HSE06 ΔSCF on r2SCAN geometries run on 2H-moly disulfide, Se_{S}-V_{S} associate, 2H polytype, at the measured lattice, charge 0, atom: Mo with 4 S at 2.36 to 2.39 Å and 1 Se at 2.51 Å, 2.4 Å from the defect (remark: such values missed their lab check, which had only other elements) finished: ΔBE(Mo 3d) vs. defect-free bulk = -0.19 eV